First-principles data

| Compound | Space group | System | Method | Remark | Principal ¹⁷O hyperfine value (smallest in size) [MHz] | Principal ¹⁷O hyperfine value (middle in size) [MHz] | Principal ¹⁷O hyperfine value (largest in size) [MHz] | Core-polarization part of the isotropic ¹⁷O hyperfine coupling [MHz] |
|---|---|---|---|---|---|---|---|---|
| alpha-quartz SiO2 | P3221 | Mg on Si's site next to a vacancy of O, charge +1, spin 1/2, about C1 symmetry, nucleus: O with 1 Si at 1.57 Å and 1 Mg at 1.80 Å, 3.14 Å from the atom with the most spin | HSE06 | HSE06, which gave the structure, may spread the hole too far | 3.06 | 3.24 | -10.2 | 3.62 |